Calculated properties

Compound  System  Method  Remark  E$_{TS}$ − E(DB⁰) − E(H$_{2}$S, gas) [eV]
a Si dangling bond (backed by three Si) near the interface of HfO2 on Si(001)  0.7 Å into the Si from interface 2, the lower (001) face of Si against HfO2, total charge 0, reaction: Si• + H2S → Si-SH + H  HSE06  one path at one site in one model; a route with other bond changes is lower; the released atom ends up bonded, not free; not checked against measurements  0.71